LaO6Y3 (space group R3), +2.4% (0001) biaxial strain | GGA-PBEsol | lattice constant a 5.999 Å | lattice constant c 14.65 Å | density 5.474 g/cm³ | mean distance to the nearest neighbour 2.273 Å | shortest distance from Y to its first shell of neighbours 2.253 Å | longest distance from Y to its first shell of neighbours 2.343 Å